Simulation summary

formula  symmetry  theory  remark  result
tetragonal WTaNb₂C₄  P4/mmm  r2SCAN meta-GGA  -  atomic volume 11 Å³ per atom
VNbC2  P-6m2  PET-OMat-S (machine-learned potential)  without LO-TO splitting  maximum zone-center phonon frequency (no LO-TO splitting) 708 cm⁻¹